DFT results

## ordered inverse spinel Mg2O4Sn (space group P4_122, #91)
r2SCAN + SOC results
r2SCAN gap with SOC: 3.77 eV

## Ba4CO9Tl2 (space group Cm, #8)
r2SCAN + SOC results
r2SCAN gap with SOC: 1.90 eV

## Ag2AsInSe4 (space group P1, #1)
r2SCAN + SOC results
r2SCAN gap with SOC: 0.30 eV

## CH3O3PPb (space group R-3, #148)
r2SCAN + SOC results
r2SCAN gap with SOC: 4.56 eV

## H4INa (space group Immm, #71)
r2SCAN + SOC results
r2SCAN gap with SOC: 4.92 eV

## S3SeSn2 (space group R-3m, #166)
r2SCAN + SOC results
r2SCAN gap with SOC: 1.08 eV

## CsTlSc2S4 (space group P-6m2)
r2SCAN + SOC results
r2SCAN gap with SOC: 1.52 eV

## F10Na4Sn3 (space group C2/c, #15)
r2SCAN + SOC results
r2SCAN gap with SOC: 3.61 eV

## AuLa3O6 (space group P2/m, #10)
r2SCAN + SOC results
r2SCAN gap with SOC: 2.16 eV

## C19H12N2O2S (space group P-1)
r2SCAN + SOC results
r2SCAN gap with SOC: 1.78 eV

## F6KPtTl (space group P-31c, #163)
r2SCAN + SOC results
r2SCAN gap with SOC: 2.73 eV

## RbNpO4 (space group P21/c)
r2SCAN + SOC results
r2SCAN gap with SOC: 1.02 eV

## Ba2InScTe5 (space group Cmc2_1, #36)
r2SCAN + SOC results
r2SCAN gap with SOC: 0.94 eV

## CsPaPo3 (space group Pm-3m)
r2SCAN + SOC results
r2SCAN gap with SOC: 0.00 eV

## C2Cl9P (space group R-3m, #166)
r2SCAN + SOC results
r2SCAN gap with SOC: 3.88 eV

## C16H8F3NS3 (space group P-1, #2)
r2SCAN + SOC results
r2SCAN gap with SOC: 1.75 eV

## PbB4O7 (space group Pmn21)
r2SCAN + SOC results
r2SCAN gap with SOC: 4.22 eV

## CCsO3 (space group P2_1/c, #14)
r2SCAN + SOC results
r2SCAN gap with SOC: 4.90 eV

## C9H6S2 (space group P-1)
r2SCAN + SOC results
r2SCAN gap with SOC: 1.83 eV

## O8S2Ti (space group R3, #146)
r2SCAN + SOC results
r2SCAN gap with SOC: 2.77 eV

## Na2BiAsSe4 (space group P2/m)
r2SCAN + SOC results
r2SCAN gap with SOC: 0.83 eV

## Cl6GaHfNa (space group P-31c, #163)
r2SCAN + SOC results
r2SCAN gap with SOC: 2.91 eV

## Pb2Se3Sr (space group Immm, #71)
r2SCAN + SOC results
r2SCAN gap with SOC: 0.93 eV

## B3H12NaZn (space group P2_1/c, #14)
r2SCAN + SOC results
r2SCAN gap with SOC: 6.23 eV

## RaLaF5 (space group C2/c)
r2SCAN + SOC results
r2SCAN gap with SOC: 7.35 eV

## Cl2F2InK (space group P4/mmm, #123)
r2SCAN + SOC results
r2SCAN gap with SOC: 3.99 eV

## GeS2Sr (space group Pm, #6)
r2SCAN + SOC results
r2SCAN gap with SOC: 1.08 eV

## Cs4H10Mg3 (space group Cmce, #64)
r2SCAN + SOC results
r2SCAN gap with SOC: 3.76 eV

## Al10O48Si14Sr5 (space group P1, #1)
r2SCAN + SOC results
r2SCAN gap with SOC: 5.02 eV

## I2OTa (space group C2/m, #12)
r2SCAN + SOC results
r2SCAN gap with SOC: 1.07 eV

## C17H12BrNO (space group P-1, #2)
r2SCAN + SOC results
r2SCAN gap with SOC: 2.86 eV

## Rb2SrPbCl6 (space group P21/c)
r2SCAN + SOC results
r2SCAN gap with SOC: 3.98 eV